DFT results

According to HSEsol+SOC, the (11-20) surface of LaTaSi3 (P63/mmc) (9.3 Å film) (remark: doubtful: it includes the strain energy of another functional's geometry) has a surface energy γ of 1.92 J m-2. At the r²SCAN level, O replacing N (site 3 of 6) in C1 N6 Nb6 W1 (Cm) (substitution level 1/12) shows a substitution energy E_sub of -1.16 eV. According to r²SCAN, a neutral Hf vacancy (site 2 of 2) in As1 Hf4 N2 Sn1 (P-6m2) (32-atom supercell) has an average outward movement of the atoms coordinating the defect site of 0.090 angstrom and a maximum host-atom displacement of 0.094 angstrom. At the GGA-PBEsol level, neutral antisite Ag on the Co sublattice in Ag1 Co1 Cu3 (I4mm) (25-atom supercell) shows an average DOS within approximately ±0.4 eV of the Fermi level of 0.586 states/eV per atom, an electron spin polarization in an energy window around E_F of -50.95 %, a net magnetic moment of the simulation cell (spin only) of 6.263 Bohr magnetons and a maximum spin magnetic moment on a single atom of 1.565 Bohr magnetons. According to PET-OMat-S (machine-learned potential), C1 Cr1 Ga1 Ta1(11-20) (P-3m1) (thickness t = 6.0 Å) has a surface energy γ of 2.32 J m-2. According to PET-OMat-S (machine-learned potential), Ge2 Ir1 Ni1 (Pmc21) has a lowest q = 0 optical phonon frequency ν_opt (minus sign if imaginary) of 87.26 cm^-1. At the HSE level, CdBe2S3 (Cc) shows a directional harmonic mean hole mass ⟨1/m_h*⟩⁻¹ of 0.581 m₀. According to BEEF-vdW, a neutral Pt vacancy in Pt1 Ta4 (I4/m) (25-atom supercell) has an average DOS within approximately ±0.4 eV of the Fermi level of 0.838 states/eV per atom. According to GGA-PBEsol, Co2 Ge2 Y1(1 0 0) (P4/nmm) (thickness t = 6.0 Å) has a workfunction of 4.11 eV. At the HSE level, Ni1 Pd1 Sn1(1 0 0) (P21/m) (thickness t = 7.7 Å) shows a workfunction of 4.34 eV. According to r²SCAN, Hf1 La2 Pt2 Zr1 (Ibam) has an atomic volume of 25.7 Å3/atom. According to r2SCAN+rVV10, Se replacing Te (site 1 of 2) in Cd1 S4 Te2 Zn5 (P3m1) (substitution level 1/8) has a substitution energy E_sub of -0.82 eV. At the r²SCAN level, Sb replacing S (next to 3 Re) in Re3 S4 Ta1 Te4 (R3m) (substitution level 1/16) shows an average DOS within approximately ±0.4 eV of the Fermi level of 0.424 states/eV per atom. At the r²SCAN level, Bi1 O6 Ru2(11-20) (P-31m) (thickness t = 10.4 Å) shows a ⟨d_NN⟩ of 1.935 angstrom, a slab thickness d between the centres of the outermost atoms of 9.515 angstrom and a closest atom–atom distance of 1.779 angstrom. At the GGA-PBEsol level, the (100) surface of RhNi4 (I4/m) (8.4 Å film) shows a calculated energy gap of 0.00 eV. According to HSE06+D3, a sheet of HgTeCl (P-1) (1 layer) has a calculated lowest direct band-gap energy E_dir of 2.059 eV.